crystal  symmetry  functional  result
YMg4Pt5  P4/mmm  r²SCAN  reflectivity for light of wavelength 450 nm 57 %; reflectivity for light of wavelength 550 nm 66 %; reflectivity for light of wavelength 633 nm 71 %; reflectivity for light of wavelength 650 nm 72 %
Al4 Au1 Sr1  Cmcm  r²SCAN  400–700 nm absorption cross section per volume of a sphere in water in the small-particle limit 12 μm²/μm³; 700–1350 nm absorption cross section per volume of a sphere in water in the small-particle limit 4.6 μm²/μm³
Ba3Au4Al4  I-43m  r²SCAN  mean Bader basin volume V_Bader of Ba 27.4 Å3; mean Bader basin volume V_Bader of Au 37.5 Å3; mean Bader basin volume V_Bader of Al 11.0 Å3
Cd3 Cl8 Ga2  C2/m  r2SCAN+rVV10  effective mass of holes in a direction inclined at 2° to [101] 1.3 m_0; hole mass along the b-axis 2.1 m_0; hole mass 23° off the c-axis 2.3 m_0
Al1 Ir2 Zr1  P4/mmm  r²SCAN  unscreened free-electron (Drude) plasma energy 6.33 eV; lowest principal unscreened plasma frequency 6.01 eV; lowest plasmon energy 19.68 eV; solar absorptance of an opaque sample 45 %; luminous transmittance of a 10 nm thick film 26 %; hyperbolic window width 0.00 eV
Ce1 O2 Te1 Y1  I4mm  r²SCAN  net magnetization 0.11 T
YScCu3  Cmcm  r²SCAN  shear modulus of elasticity 21.4 GPa; modulus of elasticity in tension 59.3 GPa; ν 0.39; density 5.99 g/cc; bulk modulus under hydrostatic loading 85.2 GPa; A_U 0.41
Ce1 Li1 O1 P1  P4/nmm  r²SCAN  avg. Bader charge (Li) 0.85 e; avg. Bader charge (Ce) 2.09 e; avg. Bader charge (P) -1.72 e; avg. Bader charge (O) -1.22 e